Simulation summary

formula; symmetry; functional; rigidity modulus [GPa]; Young's modulus (Y) [GPa]
hexagonal PtSn; -; r2SCAN meta-GGA; 48; 130
CuMn2O5; C2/c; r²SCAN+U+rVV10; 100; 258
rocksalt SrTe; -; r²SCAN+rVV10; 23; 58
NiPtSi2; P2_1/m; r2SCAN meta-GGA; 86; 224
A15 Mo3Pt; Pm-3n; r2SCAN meta-GGA; 90; 244
Al6Cu6Mg; Immm; r2SCAN meta-GGA; 60; 155
CuPS; Pnma; r2SCAN meta-GGA; 44; 112
FeGe2Mn3; Amm2; r2SCAN meta-GGA; 52; 133